Calculated properties

Ta$_2$V$_2$CrRh [No. 8] by PBEsol -> cell volume per atom 14.4 A^3/atom